Relaxed structures from a DFT study of these cases:
- an O vacancy with added H near the interface of amorphous Al2O3 on β-Ga2O3(-201)
- an O vacancy near the interface of amorphous Al2O3 on β-Ga2O3(-201)

They can include metastable forms and reference structures, such as a clean host or a free molecule. Learned potentials proposed many of the starting structures, and made any amorphous part.

A periodic cell (Al48Ga60HO161, charge +1), relaxed in r2SCAN:
270
Lattice="10.5862 0 0 0.3246 10.5813 0 0 0 25.3893" pbc="T T T"
Al 0.462 9.933 0.033
Ga 5.971 8.68 0.13
Ga 3.679 6.66 0.221
Ga 9.88 2.257 0.35
Ga 7.83 0.142 0.426
Ga 1.69 4.238 0.441
O 3.378 4.858 0.827
O 5.447 6.944 0.796
O 7.603 9.077 1.047
O 0.985 2.675 1.091
O 0.396 5.516 1.079
O 4.764 9.953 1.11
O 9.592 0.471 1.185
O 3.882 1.912 1.241
O 6.206 4.017 1.159
O 8.386 6.135 1.168
O 6.652 1.431 1.269
O 2.611 7.693 1.291
O 10.488 8.495 1.317
O 1.85 10.431 1.32
O 8.817 3.385 1.418
Ga 6.46 5.883 2.022
Ga 4.342 3.762 2.085
Ga 2.08 1.604 2.232
Ga 1.038 7.189 2.247
Ga 8.692 8.026 2.191
Ga 3.214 9.279 2.168
Ga 5.073 0.792 2.418
Ga 7.273 2.895 2.479
Ga 9.385 4.948 2.479
Ga 10.843 10.115 2.633
O 4.942 5.309 3.134
O 2.767 3.211 3.168
O 7.124 7.359 3.169
O 3.322 0.389 3.304
O 5.507 2.526 3.336
O 9.893 6.72 3.265
O 7.665 4.638 3.357
O 2.07 6.038 3.434
O 4.287 8.196 3.426
O 1.49 8.838 3.416
O 0.631 1.078 3.496
O 9.263 9.448 3.468
O 6.455 10.263 3.526
O 8.322 1.77 3.615
O 10.519 3.936 3.581
Ga 3.784 6.501 3.946
Ga 5.989 8.54 4.014
Ga 10.011 2.268 4.147
Ga 1.661 4.361 4.064
Ga 7.798 0.102 4.165
Ga 9.746 6.905 5.131
Ga 3.198 0.53 5.155
Ga 5.378 2.657 5.187
Ga 7.555 4.78 5.197
Ga 1.377 8.972 5.253
O 4.894 0.977 5.745
O 9.253 5.23 5.738
O 7.067 3.1 5.77
O 0.839 7.298 5.753
O 3.062 9.449 5.77
O 4.215 3.852 5.926
O 1.489 4.5 5.932
O 3.662 6.621 5.863
O 5.86 8.726 5.905
O 7.687 0.276 6.012
O 2.06 1.721 5.964
O 9.87 2.407 6.001
O 6.41 5.972 5.951
O 8.607 8.084 5.957
O 10.79 10.181 6.004
Ga 4.834 5.4 6.917
Ga 1.896 6.246 6.949
Ga 7.047 7.518 6.944
Ga 4.098 8.362 6.944
Ga 0.501 1.147 6.992
Ga 8.117 2.034 7.005
Ga 2.678 3.262 6.952
Ga 10.291 4.157 6.971
Ga 9.23 9.613 7.012
Ga 6.262 10.495 6.985
O 9.318 0.816 8.036
O 6.57 1.454 8.046
O 0.928 2.91 7.98
O 8.724 3.593 8.024
O 3.101 5.036 7.982
O 0.348 5.663 8.005
O 5.281 7.135 7.976
O 2.526 7.787 7.964
O 7.46 9.249 8.013
O 4.729 9.895 7.999
O 1.541 0.084 8.233
O 3.712 2.202 8.208
O 5.851 4.332 8.193
O 8.076 6.467 8.208
O 10.261 8.543 8.238
Ga 3.245 0.51 8.749
Ga 7.533 4.81 8.707
Ga 5.392 2.651 8.765
Ga 9.782 6.857 8.775
Ga 1.38 8.976 8.76
Ga 0.864 3.022 9.824
Ga 2.998 5.177 9.845
Ga 5.204 7.253 9.838
Ga 9.132 1.068 9.906
Ga 7.381 9.377 9.878
O 0.33 1.369 10.433
O 2.541 3.478 10.396
O 4.702 5.581 10.429
O 6.894 7.678 10.44
O 9.052 9.906 10.429
O 3.145 0.639 10.623
O 5.349 2.735 10.643
O 10.268 4.193 10.624
O 7.503 4.777 10.604
O 9.676 6.999 10.641
O 4.007 8.414 10.611
O 1.266 9.091 10.627
O 1.822 6.32 10.677
O 6.202 10.572 10.668
Ga 8.657 3.307 11.098
Ga 1.378 0.259 11.589
Ga 10.099 8.754 11.629
Ga 4.623 9.933 11.613
Ga 3.523 2.415 11.651
Ga 5.735 4.505 11.673
Ga 0.233 5.753 11.7
Ga 7.95 6.617 11.728
Ga 2.446 7.851 11.666
Ga 6.322 1.494 11.812
O 1.98 1.801 12.623
O 8.545 8.22 12.642
O 10.738 10.301 12.624
O 6.908 3.192 12.682
O 4.153 3.944 12.652
O 6.368 6.028 12.685
O 2.885 9.606 12.659
O 7.541 0.458 12.818
O 4.676 1.161 12.757
O 9.189 5.547 12.787
O 0.711 7.569 12.78
O 5.688 8.9 12.835
O 9.643 2.648 12.91
O 1.321 4.678 12.852
O 3.49 6.839 12.941
Ga 9.238 0.827 13.383
Ga 0.899 3.01 13.402
Ga 5.195 7.243 13.449
Ga 7.367 9.349 13.418
Ga 2.998 5.151 13.45
H 9.162 3.194 13.641
Al 2.784 9.725 14.432
Al 6.845 3.373 14.49
Al 4.64 1.195 14.568
Al 9.154 5.56 14.567
Al 0.569 7.658 14.594
O 8.588 3.847 14.889
O 4.438 10.132 14.942
O 6.281 1.752 14.974
O 1.292 0.249 15.142
O 0.201 5.99 15.122
O 9.093 0.988 15.19
O 0.718 2.899 15.209
O 5.674 4.532 15.194
O 2.165 8.238 15.168
O 2.882 5.042 15.259
O 8.01 6.685 15.318
O 5.342 7.368 15.299
O 7.266 9.503 15.254
O 3.505 2.311 15.369
O 9.98 8.767 15.4
Al 6.433 6.075 15.926
Al 1.845 1.707 16.03
Al 7.281 0.695 16.133
Al 4.053 3.9 16.11
Al 9.656 2.728 16.241
Al 5.551 9.05 16.164
Al 10.501 10.353 16.192
Al 8.454 8.294 16.434
Al 1.362 5.178 16.453
O 5.621 0.147 17.034
O 7.958 2.339 16.977
Al 2.339 8.316 16.979
O 0.109 1.382 17.132
O 10.465 4.178 17.174
O 8.707 10.241 17.249
O 6.743 8.089 17.339
O 3.951 9.045 17.263
O 2.64 4.174 17.431
O 6.954 5.244 17.38
O 1.504 6.788 17.351
O 1.034 9.469 17.457
O 2.598 1.03 17.558
O 5.091 3.528 17.657
O 9.309 7.197 17.705
Al 4.087 0.134 17.927
Al 6.977 3.411 18.081
Al 1.071 0.431 18.311
Al 8.224 5.935 18.373
Al 3.805 4.111 18.73
Al 0.33 7.415 18.706
Al 7.789 0.497 18.863
Al 10.221 4.093 18.923
O 8.467 4.24 18.983
O 6.636 1.896 19.133
Al 6.617 8.249 19.124
O 10.699 5.736 19.555
O 2.098 7.897 19.623
O 4.38 0.43 19.668
O 4.172 5.556 19.66
O 7.48 6.787 19.725
O 4.916 8.329 19.716
O 7.541 9.604 19.727
O 0.474 2.856 19.849
O 9.151 0.672 19.902
O 10.297 8.574 19.933
O 1.171 0.157 19.974
O 3.489 2.922 19.994
Al 3.601 7.166 20.126
Al 5.226 2.054 20.273
Al 1.944 3.054 20.824
Al 4.414 9.703 20.806
Al 10.532 1.26 20.923
Al 1.23 9.087 20.868
Al 9.06 9.581 20.896
O 5.821 3.706 20.954
Al 5.032 5.285 21.338
Al 0.327 5.809 21.31
Al 7.986 6.481 21.405
O 1.667 4.648 21.668
O 9.243 5.225 21.839
O 4.085 6.845 21.807
O 2.916 9.411 21.776
O 8.644 8.017 21.938
O 10.602 10.223 21.936
O 5.409 1.461 21.968
O 1.571 1.813 21.961
O 0.906 7.315 22.003
O 6.406 6.226 22.08
O 5.547 9.302 22.091
O 9.497 2.198 22.242
O 8.145 10.538 22.325
Al 6.161 0.055 22.755
Al 5.611 3.12 22.76
O 4.289 4.386 22.754
Al 5.482 7.628 22.836
Al 8.893 3.724 22.903
Al 9.258 0.638 23.229
Al 2.652 4.749 23.172
O 7.193 3.693 23.488
Al 3.102 9.399 23.568
Al 1.738 1.711 23.687
Al 0.978 7.36 23.74
Al 8.624 8.278 23.69
O 6.915 7.949 24.003
O 3.055 0.521 24.107
O 2.062 3.399 24.155
O 2.192 6.12 24.218
O 9.866 7.03 24.246
O 4.265 8.145 24.196
O 1.523 8.942 24.269
O 0.236 1.02 24.366
O 5.272 2.406 24.407
O 9.753 4.135 24.417
O 9.409 9.719 24.414
O 6.199 10.488 24.509
O 8.258 1.666 24.682
Al 6.817 2.876 25.147
Al 4.488 0.964 25.15
Al 9.58 5.648 25.304

A periodic cell (Al48Ga60HO161, charge +1), relaxed in r2SCAN:
270
Lattice="10.5862 0 0 0.3246 10.5813 0 0 0 25.3893" pbc="T T T"
Al 0.459 9.934 0.026
Ga 5.969 8.678 0.123
Ga 3.674 6.658 0.214
Ga 9.876 2.258 0.343
Ga 7.827 0.142 0.42
Ga 1.685 4.237 0.438
O 3.372 4.857 0.83
O 5.442 6.943 0.794
O 7.599 9.078 1.046
O 0.979 2.676 1.095
O 0.392 5.517 1.077
O 4.761 9.949 1.11
O 9.59 0.469 1.183
O 3.877 1.909 1.241
O 6.202 4.016 1.159
O 8.383 6.134 1.164
O 6.647 1.429 1.268
O 2.61 7.689 1.292
O 10.485 8.492 1.314
O 1.847 10.428 1.319
O 8.815 3.381 1.42
Ga 6.455 5.88 2.018
Ga 4.337 3.758 2.084
Ga 2.077 1.6 2.228
Ga 1.034 7.184 2.241
Ga 8.689 8.023 2.185
Ga 3.212 9.274 2.163
Ga 5.07 0.788 2.414
Ga 7.267 2.894 2.476
Ga 9.378 4.948 2.474
Ga 10.841 10.111 2.627
O 4.938 5.305 3.135
O 2.765 3.203 3.177
O 7.121 7.356 3.165
O 3.315 0.384 3.303
O 5.502 2.523 3.334
O 9.889 6.718 3.262
O 7.662 4.635 3.357
O 2.065 6.034 3.435
O 4.278 8.195 3.434
O 1.485 8.832 3.415
O 0.63 1.073 3.501
O 9.262 9.442 3.468
O 6.45 10.258 3.524
O 8.315 1.764 3.608
O 10.515 3.938 3.578
Ga 3.78 6.495 3.944
Ga 5.985 8.534 4.008
Ga 10.002 2.268 4.126
Ga 1.657 4.357 4.063
Ga 7.794 0.095 4.16
Ga 9.74 6.903 5.127
Ga 3.187 0.524 5.151
Ga 5.376 2.65 5.185
Ga 7.553 4.774 5.199
Ga 1.369 8.957 5.248
O 4.881 0.97 5.736
O 9.251 5.227 5.735
O 7.065 3.092 5.766
O 0.837 7.284 5.754
O 3.04 9.454 5.79
O 4.22 3.838 5.947
O 1.488 4.486 5.936
O 6.407 5.969 5.946
O 3.659 6.61 5.864
O 5.854 8.717 5.9
O 7.679 0.266 6.003
O 2.056 1.699 6.001
O 9.865 2.405 5.984
O 8.609 8.076 5.968
O 10.792 10.164 6.021
Ga 4.848 5.389 6.928
Ga 1.896 6.234 6.946
Ga 4.101 8.347 6.922
Ga 0.463 1.153 6.961
Ga 8.11 2.022 7.001
Ga 2.675 3.254 6.969
Ga 10.282 4.155 6.963
Ga 7.053 7.499 6.951
Ga 9.223 9.614 7.034
Ga 6.251 10.483 6.966
O 9.295 0.808 8.044
O 6.548 1.444 8.021
O 0.908 2.909 7.996
O 8.732 3.576 8.016
O 3.103 5.029 7.982
O 0.354 5.648 8.019
O 5.276 7.131 7.97
O 2.53 7.785 7.959
O 7.447 9.235 7.997
O 4.704 9.889 7.981
O 3.707 2.198 8.229
O 5.88 4.335 8.211
O 8.075 6.435 8.224
O 10.268 8.518 8.239
O 1.474 0.124 8.348
Ga 3.258 0.502 8.768
Ga 5.398 2.655 8.762
Ga 7.571 4.769 8.777
Ga 9.775 6.839 8.787
Ga 1.378 8.932 8.783
H 0.707 0.821 9.48
Ga 0.78 3.129 9.829
Ga 2.993 5.169 9.843
Ga 5.178 7.265 9.828
Ga 8.829 1.16 9.944
Ga 7.379 9.366 9.859
O 0.337 1.319 10.288
O 2.491 3.484 10.4
O 4.684 5.594 10.423
O 6.869 7.685 10.42
O 9.053 9.871 10.399
O 3.124 0.639 10.635
O 5.353 2.763 10.64
O 10.218 4.268 10.649
O 1.836 6.357 10.644
O 4.006 8.441 10.613
O 1.273 9.105 10.646
O 6.183 10.562 10.61
O 7.486 4.843 10.658
O 9.665 6.999 10.66
Ga 3.529 2.412 11.648
Ga 10.077 8.78 11.623
Ga 4.651 9.961 11.624
Ga 1.391 0.246 11.706
Ga 6.44 1.498 11.679
Ga 8.7 3.767 11.746
Ga 5.71 4.532 11.674
Ga 0.289 5.818 11.696
Ga 7.895 6.668 11.704
Ga 2.468 7.867 11.668
O 1.975 1.823 12.614
O 4.15 3.948 12.642
O 10.72 10.299 12.629
O 4.736 1.176 12.71
O 9.747 2.548 12.738
O 6.986 3.255 12.699
O 6.346 6.053 12.688
O 8.545 8.193 12.659
O 2.9 9.601 12.689
O 7.533 0.449 12.818
O 1.314 4.688 12.838
O 9.123 5.427 12.777
O 0.695 7.544 12.775
O 5.7 8.9 12.826
O 3.483 6.836 12.936
Ga 9.226 0.901 13.356
Ga 0.828 3.02 13.391
Ga 7.376 9.352 13.427
Ga 2.989 5.143 13.454
Ga 5.179 7.259 13.465
Al 4.671 1.207 14.525
Al 6.903 3.371 14.531
Al 2.812 9.721 14.467
Al 9.148 5.508 14.615
Al 0.571 7.651 14.601
O 4.471 10.145 14.932
O 6.305 1.753 14.972
O 8.569 3.868 15.029
O 1.31 0.253 15.131
O 0.201 5.978 15.104
O 9.094 0.989 15.178
O 0.735 2.917 15.205
O 5.683 4.525 15.187
O 2.173 8.228 15.169
O 3.527 2.309 15.343
O 2.893 5.045 15.258
O 8.015 6.684 15.307
O 5.343 7.37 15.307
O 7.273 9.497 15.258
O 9.99 8.762 15.395
Al 6.44 6.068 15.92
Al 1.857 1.719 16.012
Al 7.301 0.685 16.125
Al 4.07 3.893 16.098
Al 9.645 2.738 16.212
Al 5.568 9.054 16.171
Al 10.504 10.358 16.179
Al 1.367 5.16 16.449
Al 8.465 8.3 16.437
O 5.643 0.141 17.048
O 7.965 2.284 17.026
Al 2.342 8.309 16.986
O 0.116 1.384 17.114
O 10.479 4.179 17.176
O 8.724 10.215 17.237
O 1.502 6.779 17.344
O 6.751 8.085 17.338
O 3.954 9.053 17.251
O 2.65 4.164 17.42
O 6.942 5.244 17.385
O 1.044 9.471 17.446
O 2.61 1.04 17.544
O 5.096 3.516 17.653
O 9.312 7.187 17.7
Al 4.097 0.144 17.92
Al 6.978 3.4 18.087
Al 1.08 0.437 18.292
Al 8.216 5.933 18.367
Al 3.81 4.106 18.721
Al 0.327 7.407 18.699
Al 7.791 0.516 18.839
Al 10.221 4.092 18.916
O 8.467 4.24 18.979
Al 6.623 8.255 19.119
O 6.628 1.901 19.153
O 10.701 5.734 19.555
O 2.103 7.9 19.609
O 4.374 0.432 19.666
O 4.172 5.553 19.655
O 7.481 6.791 19.722
O 4.919 8.33 19.71
O 7.543 9.615 19.713
O 0.471 2.858 19.849
O 9.146 0.677 19.893
O 10.299 8.575 19.923
O 1.169 0.163 19.958
O 3.489 2.925 19.994
Al 3.604 7.165 20.116
Al 5.22 2.055 20.278
Al 1.943 3.055 20.819
Al 4.412 9.703 20.798
Al 10.53 1.264 20.909
Al 1.231 9.094 20.851
Al 9.058 9.588 20.877
O 5.816 3.708 20.962
Al 5.029 5.287 21.337
Al 0.326 5.807 21.307
Al 7.985 6.483 21.4
O 1.665 4.646 21.668
O 9.241 5.226 21.839
O 4.084 6.848 21.8
O 2.912 9.413 21.768
O 8.644 8.02 21.928
O 10.6 10.227 21.925
O 5.4 1.463 21.975
O 1.571 1.813 21.956
O 0.907 7.313 21.998
O 6.405 6.228 22.077
O 5.541 9.304 22.088
O 9.495 2.2 22.239
O 8.142 10.537 22.322
Al 6.157 0.056 22.75
Al 5.607 3.124 22.761
O 4.288 4.394 22.761
Al 5.48 7.629 22.829
Al 8.89 3.725 22.899
Al 9.258 0.638 23.218
Al 2.648 4.748 23.17
O 7.191 3.695 23.491
Al 3.099 9.399 23.559
Al 1.736 1.71 23.68
Al 0.976 7.361 23.732
Al 8.622 8.282 23.678
O 6.914 7.952 23.998
O 3.052 0.52 24.105
O 2.059 3.397 24.155
O 2.188 6.12 24.219
O 9.864 7.032 24.241
O 4.262 8.145 24.192
O 1.522 8.942 24.266
O 0.235 1.02 24.364
O 5.267 2.41 24.409
O 9.751 4.134 24.417
O 9.408 9.72 24.41
O 6.196 10.489 24.507
O 8.255 1.667 24.682
Al 4.485 0.966 25.145
Al 6.815 2.876 25.144
Al 9.578 5.651 25.297

A periodic cell (Al48Ga60HO161, charge +3), relaxed in HSE06:
270
Lattice="10.5862 0 0 0.3246 10.5813 0 0 0 25.3893" pbc="T T T"
Al 0.465 9.934 0.014
Ga 5.977 8.679 0.107
Ga 3.684 6.651 0.186
Ga 9.885 2.253 0.338
Ga 7.838 0.137 0.412
Ga 1.692 4.231 0.415
O 3.374 4.852 0.821
O 5.449 6.941 0.776
O 7.601 9.079 1.042
O 0.991 2.675 1.087
O 6.221 4.006 1.144
O 0.401 5.513 1.07
O 4.766 9.939 1.105
O 9.598 0.462 1.179
O 3.887 1.9 1.231
O 8.399 6.128 1.164
O 6.654 1.419 1.264
O 2.628 7.667 1.287
O 10.489 8.482 1.318
O 1.85 10.421 1.317
O 8.842 3.371 1.434
Ga 6.465 5.879 1.982
Ga 4.345 3.749 2.055
Ga 3.222 9.263 2.127
Ga 2.08 1.593 2.213
Ga 1.045 7.164 2.206
Ga 8.698 8.019 2.167
Ga 5.076 0.783 2.383
Ga 7.272 2.897 2.447
Ga 9.39 4.938 2.457
Ga 10.849 10.1 2.615
O 4.957 5.291 3.107
O 7.131 7.346 3.148
O 2.779 3.191 3.169
O 3.323 0.374 3.293
O 5.513 2.514 3.327
O 9.906 6.701 3.265
O 7.682 4.623 3.36
O 4.279 8.188 3.44
O 1.503 8.811 3.382
O 0.628 1.071 3.491
O 2.067 6.03 3.455
O 9.262 9.441 3.461
O 6.437 10.258 3.525
O 8.306 1.78 3.609
O 10.52 3.944 3.595
Ga 3.799 6.475 3.901
Ga 1.67 4.34 4.04
Ga 5.995 8.524 3.966
Ga 7.788 0.108 4.103
Ga 9.997 2.269 4.096
Ga 3.229 0.486 5.127
Ga 9.796 6.835 5.113
Ga 5.401 2.631 5.164
Ga 7.587 4.736 5.188
Ga 1.44 8.898 5.192
O 4.902 0.957 5.745
O 7.076 3.073 5.795
O 9.273 5.193 5.773
O 3.705 6.564 5.843
O 0.862 7.274 5.797
O 3.078 9.424 5.802
O 1.51 4.447 5.938
O 5.898 8.69 5.888
O 10.854 10.107 5.931
O 7.701 0.25 5.971
O 2.115 1.655 6.021
O 9.874 2.374 5.977
O 4.255 3.789 5.985
O 6.458 5.921 5.986
O 8.672 7.997 6.002
Ga 0.509 1.112 6.846
Ga 9.262 9.583 6.85
Ga 4.886 5.343 6.924
Ga 1.945 6.155 6.887
Ga 7.082 7.46 6.95
Ga 4.176 8.306 6.868
Ga 6.267 10.471 6.935
Ga 8.124 2.009 7.017
Ga 2.701 3.22 6.989
Ga 10.306 4.125 6.988
O 9.403 0.683 7.916
O 6.591 1.405 8.05
O 0.906 2.877 8.002
O 3.115 4.982 7.982
O 0.367 5.683 8.025
O 5.314 7.114 7.964
O 2.647 7.653 7.952
O 7.477 9.236 7.964
O 4.719 9.871 8.008
O 8.756 3.526 8.063
O 1.447 0.002 8.332
O 3.714 2.167 8.273
O 5.902 4.309 8.255
O 8.1 6.439 8.277
O 10.29 8.65 8.366
Ga 3.216 0.479 8.772
Ga 5.418 2.616 8.765
Ga 7.601 4.752 8.78
Ga 9.795 6.88 8.791
Ga 1.549 8.765 8.754
Ga 10.105 0.056 9.469
Ga 0.692 3.046 9.84
Ga 2.941 5.173 9.823
Ga 5.126 7.283 9.803
Ga 7.204 9.467 9.75
O 2.407 3.512 10.41
O 4.628 5.627 10.417
O 6.808 7.78 10.398
O 0.257 1.37 10.481
O 1.068 9.237 10.547
O 8.922 9.982 10.466
O 1.82 6.429 10.647
O 3.929 8.462 10.602
O 5.817 0.063 10.664
O 3.093 0.661 10.657
O 5.373 2.779 10.661
O 10.178 4.275 10.676
O 7.484 4.853 10.679
O 9.663 7.042 10.689
H 8.629 10.525 11.25
Ga 3.442 2.467 11.648
Ga 5.68 4.576 11.643
Ga 4.585 9.979 11.631
Ga 1.351 0.339 11.72
Ga 0.297 5.796 11.669
Ga 7.85 6.744 11.662
Ga 2.5 7.844 11.763
Ga 10.142 8.666 11.812
Ga 6.227 1.569 11.883
Ga 8.697 3.929 11.89
O 7.602 0.469 12.61
O 4.135 3.973 12.617
O 6.333 6.097 12.645
O 8.496 8.257 12.641
O 10.667 10.304 12.632
O 1.953 1.864 12.668
O 6.982 3.257 12.71
O 2.816 9.597 12.675
O 4.628 1.19 12.783
O 9.698 2.604 12.754
O 1.314 4.72 12.844
O 9.124 5.536 12.811
O 0.738 7.558 12.835
O 5.675 8.935 12.811
O 3.508 6.83 12.977
Ga 9.239 0.955 13.387
Ga 0.792 3.066 13.41
Ga 7.337 9.417 13.429
Ga 2.992 5.14 13.491
Ga 5.199 7.287 13.494
Al 2.757 9.735 14.482
Al 4.62 1.206 14.622
Al 6.893 3.391 14.587
Al 9.132 5.565 14.658
Al 0.578 7.658 14.709
O 6.293 1.744 14.899
O 4.417 10.132 14.918
O 8.564 3.919 15.003
O 1.259 0.278 15.117
O 0.19 5.987 15.128
O 9.046 0.991 15.174
O 0.691 2.927 15.209
O 5.67 4.549 15.202
O 2.167 8.253 15.221
O 7.242 9.558 15.235
O 2.871 5.043 15.279
O 7.989 6.728 15.324
O 5.341 7.396 15.319
O 3.492 2.329 15.392
O 9.96 8.777 15.416
Al 1.803 1.728 16.028
Al 6.426 6.096 15.951
Al 7.26 0.723 16.141
Al 4.04 3.91 16.148
Al 9.622 2.787 16.226
Al 5.528 9.082 16.189
Al 10.467 10.382 16.198
Al 1.359 5.179 16.494
Al 8.439 8.321 16.471
O 7.904 2.362 16.94
O 5.567 0.207 16.982
O 0.069 1.411 17.11
Al 2.32 8.348 17.067
O 10.472 4.195 17.188
O 8.675 10.26 17.246
O 1.456 6.812 17.34
O 6.731 8.141 17.342
O 3.938 9.086 17.27
O 6.929 5.273 17.401
O 1.009 9.518 17.448
O 2.651 4.213 17.454
O 2.558 1.058 17.55
O 5.085 3.54 17.669
O 9.284 7.203 17.712
Al 4.055 0.179 17.926
Al 6.961 3.419 18.091
Al 1.028 0.475 18.314
Al 8.212 5.936 18.389
Al 0.299 7.403 18.717
Al 3.811 4.129 18.756
Al 7.783 0.499 18.886
Al 10.21 4.092 18.932
O 8.457 4.236 18.964
O 6.635 1.897 19.127
Al 6.614 8.256 19.139
O 10.674 5.738 19.56
O 2.112 7.922 19.564
O 4.375 0.446 19.657
O 4.168 5.576 19.669
O 7.472 6.794 19.731
O 4.914 8.342 19.713
O 7.544 9.607 19.732
O 0.467 2.851 19.838
O 9.157 0.671 19.897
O 10.304 8.579 19.926
O 1.168 0.17 19.965
O 3.482 2.927 19.995
Al 3.598 7.185 20.134
Al 5.223 2.063 20.271
Al 1.934 3.052 20.817
Al 1.236 9.103 20.842
Al 4.415 9.717 20.796
Al 10.53 1.26 20.93
O 5.809 3.715 20.94
Al 9.069 9.577 20.899
Al 5.026 5.296 21.339
Al 0.316 5.803 21.314
Al 7.981 6.478 21.411
O 1.656 4.642 21.657
O 9.235 5.218 21.838
O 4.086 6.856 21.807
O 2.914 9.407 21.753
O 8.656 8.009 21.926
O 10.603 10.221 21.929
O 5.422 1.465 21.958
O 1.558 1.813 21.952
O 0.921 7.306 21.983
O 6.401 6.23 22.08
O 5.535 9.315 22.087
O 9.492 2.192 22.243
O 8.149 10.52 22.331
Al 6.163 0.057 22.749
Al 5.606 3.124 22.744
O 4.285 4.389 22.745
Al 5.482 7.638 22.823
Al 8.889 3.718 22.902
Al 9.261 0.635 23.221
Al 2.647 4.746 23.152
O 7.189 3.682 23.475
Al 3.106 9.396 23.546
Al 1.734 1.708 23.673
Al 0.986 7.361 23.718
Al 8.629 8.289 23.67
O 6.921 7.963 23.984
O 3.05 0.518 24.091
O 2.056 3.397 24.139
O 2.195 6.115 24.207
O 9.873 7.035 24.232
O 4.267 8.145 24.187
O 1.531 8.938 24.26
O 0.237 1.02 24.364
O 5.266 2.408 24.392
O 9.742 4.133 24.419
O 9.414 9.72 24.413
O 6.194 10.491 24.503
O 8.261 1.667 24.685
Al 4.484 0.967 25.122
Al 6.816 2.864 25.117
Al 9.588 5.655 25.285
